Calculated properties

formula & space group & case & experiment & theory & remark & result \\
\hline
CaPdIn & P31m & - & - & HSE06 hybrid DFT & - & density of states within about 0.4 eV of the Fermi level 0.410 states/eV per atom \\
rutile-type CaCl2 & - & (101)-oriented surface, film 6.9 angstroms in thickness & - & mBEEF & - & electron affinity 2.24 eV \\
Ag2CuSc3Se6 & P-31m & - & - & r2SCAN meta-GGA & - & bulk modulus 72 GPa \\
In3Zr5 & P6_3/mcm & neutral Zr self-interstitial, 32-atom simulation cell & - & r2SCAN meta-GGA & doubtful: the result may have an error that comes from the set-up or the analysis & largest shift of a host atom 1.925 Å \\
SnInSr2 & Fm-3m & (110)-oriented surface, film 11.3 angstroms in thickness & - & PET-OMat-S (machine-learned potential) & - & surface energy 0.40 J/m² \\
Pd3NiCo12 & P-6m2 & - & - & HSE06 hybrid DFT & doubtful: the cells may be in different spin or electronic states, so their differences needn't come from the stated change & density of states within about 0.4 eV of the Fermi level 0.396 states/eV per atom; spin polarisation near the Fermi level -43.39 %; largest spin moment on one atom 2.035 μB \\
VNa3Br6 & C2 & (100)-oriented surface, film 13.4 angstroms in thickness & - & r2SCAN meta-GGA & - & net moment 0.20 μB per atom \\
As2Se3 & P-3m1 & two-dimensional (2D) nanosheet, 1 layer thick & bulk As2Se3 (amorphous): optical gap 1.8 eV (approximate) & HSE06+D3 & - & computed band gap 1.15 eV \\
Sn6Cu5Au & R-3 & (11-20)-oriented surface, film 10.8 angstroms in thickness & - & EV93 & - & density of states within about 0.2 eV of the Fermi level 0.424 states/eV per atom \\
Au3Mg2Ca3 & P6_3/mcm & neutral Au vacancy, 32-atom simulation cell & - & HSE06 hybrid DFT & - & density of states within about 0.4 eV of the Fermi level 0.469 states/eV per atom \\
CaCu2Si & P63/mmc & Zn substituting for Cu, 1 in 16 & - & r2SCAN+D3(BJ) & doubtful & density of states within about 0.4 eV of the Fermi level 0.306 states/eV per atom \\
ordered Hf0.75Ti0.25N & Cmmm & neutral Ti vacancy, 32-atom simulation cell, with respect to the elemental phases & - & PET-OMat-S (machine-learned potential) & - & defect formation energy 1.96 eV \\
ordered In0.6Ga0.2Al0.2Sb & Imm2 & - & - & r2SCAN meta-GGA & - & hole mass (harmonic mean over directions) 0.062 m_e \\
ZnRu2W & Fm-3m & - & - & PBEsol+DMFT & - & largest lasting moment of a d shell in the paramagnet 0.027 μB; largest instantaneous moment of a d shell 1.463 μB \\
MoRuCoAl9 & P1 & neutral Mo-on-Al antisite (site 3 of 5), 36-atom cell & - & HSE06 hybrid DFT & - & density of states within about 0.4 eV of the Fermi level 0.212 states/eV per atom; spin polarisation near the Fermi level -5.87 %; net spin moment of the cell 4.624 μB; largest spin moment on one atom 1.680 μB \\
USb2 & P4/nmm & neutral U self-interstitial, 24-atom simulation cell & - & r2SCAN meta-GGA & - & density of states within about 0.4 eV of the Fermi level 0.956 states/eV per atom; spin polarisation near the Fermi level 22.82 %; net spin moment of the cell 1.517 μB; largest spin moment on one atom 2.174 μB \\
Ag3AsS4 & Pmn2_1 & (100)-oriented surface, film 3.9 angstroms in thickness & - & DFT-LDA & - & ionization potential 5.67 eV \\
ordered Co2FeSi0.75Ge0.25 & P4/mmm & - & - & r2SCAN meta-GGA & - & density 7.943 g/cm³; mean distance to the nearest neighbour 2.420 Å; lattice constant a 5.607 Å; lattice constant c 5.664 Å; mean distance from Si to its 8 nearest neighbours 2.409 Å; mean distance from Ge to its 8 nearest neighbours 2.452 Å \\
GaNiV & P-6m2 & (11-20)-oriented surface, film 4.1 angstroms in thickness & - & r2SCAN meta-GGA & - & density of states within about 0.2 eV of the Fermi level 1.361 states/eV per atom \\
ordered Sc0.625Al0.375N & P4mm & neutral Sc vacancy (site 3 of 4), 32-atom simulation cell & - & PBEsol+SOC & doubtful & net spin moment of the cell 0.122 μB; largest spin moment on one atom 0.084 μB; largest orbital moment on one atom, in size 0.000 μB \\
Al2IrLa & Cmcm & (001)-oriented surface, film 14.6 angstroms in thickness & - & r2SCAN meta-GGA & - & density of states within about 0.2 eV of the Fermi level 0.590 states/eV per atom \\
BaMgAuAg & R3m & (11-20) surface, 9.5 Å film & - & DFT (PBEsol) & - & work function 3.25 eV \\
YCaO2Cl & C2/m & (010)-oriented surface, film 3.9 angstroms in thickness & - & DFT-LDA & - & ionization potential 5.96 eV \\
TiHf2Pb3O9 & P3m1 & neutral Ti on the Pb site (site 1 of 3), 30-atom simulation cell & - & DSH & - & computed widest gap near the Fermi level 2.095 eV; computed gap between filled and empty levels 0.000 eV; net spin moment of the cell 2 μB; largest spin moment on one atom 1.530 μB \\
TaHfSeTe3 & Pm & - & - & r2SCAN+rVV10 & - & density of states within about 0.4 eV of the Fermi level 0.433 states/eV per atom \\
Ta3HfC4 & I4/mmm & neutral Ta vacancy (site 2 of 2), 32-atom simulation cell & - & HSEsol & - & density of states within about 0.4 eV of the Fermi level 0.194 states/eV per atom \\
GaPt6Y & P4/mmm & neutral Pt vacancy (next to 8 Pt and 4 Y), 32-atom simulation cell & - & r2SCAN meta-GGA & - & mean outward shift of the defect site's first shell of neighbours -0.026 Å; largest shift of a host atom 0.112 Å \\
NbLaPO & P4/nmm & (100)-oriented surface, film 10.0 angstroms in thickness & - & HISS & - & work function 3.45 eV \\
Cu3Ni2Mg & C2/m & Co substitutional on Cu, substituted fraction x = 1/18 & - & DFT (PBEsol) & - & lattice constant a 8.820 Å; lattice constant b 5.093 Å; lattice constant c 6.914 Å; mean distance from the doped site to its 12 nearest neighbours 2.543 Å; change in volume per atom -0.300 % \\
BaMg2Au & R3m & - & - & r2SCAN meta-GGA & - & lattice constant a 4.830 Å; lattice constant c 18.00 Å; density 5.246 g/cm³; mean distance to the nearest neighbour 2.962 Å; shortest distance between two atoms 2.789 Å \\
CoNi3Cu10 & C2 & - & - & HISS & - & computed band gap 0.00 eV \\
ordered Mg2.5Zn0.5Ag2 & P4/mmm & neutral Zn vacancy, 40-atom simulation cell, with respect to the elemental phases & - & DFT (PBEsol) & doubtful & defect formation energy 0.44 eV \\